With DFT-r2SCAN, we obtain for GaRu2Pa (P4/mmm) an enthalpy of formation of -0.6 eV atom⁻¹.
Calculations on AgZr2 (I4/mmm) with DFT-r2SCAN yield a ρ(300 K) for 8 nm × 8 nm wire from r2SCAN of 41.7 micro-ohm cm.
With r2SCAN+rVV10, we obtain for AlLiNa2F6 (R3) a theoretical electronic band gap of 8.3 eV.
With DFT-HSE06, we obtain for Cd4SrRb4O7 (C2/c) a theoretical electronic band gap of 2.1 eV.